With DFT (r2SCAN), we obtain for the Bi_Ge defect in BeAg2GeS4 [#82] (site fraction 1/4) an energy of substitution of 1.7 eV.
Calculations on the Pd_Co defect in La6IrCo [#148] (site fraction 1/4) with DFT (r2SCAN) yield an energy of substitution of -1.3 eV.
Calculations on Cd substituting for Sn in alpha-SnS [Pnma] (1 in 16) with hybrid DFT (HSE06) yield an energy of substitution of 0.1 eV.
With r²SCAN+D3(BJ)-ATM+SOC, we obtain for the Cd_In defect in Ba2Zn4InGe3 [#115] (site fraction 1/4) (remark: doubtful: it includes the strain energy of another functional's geometry) an energy of substitution of 0.4 eV.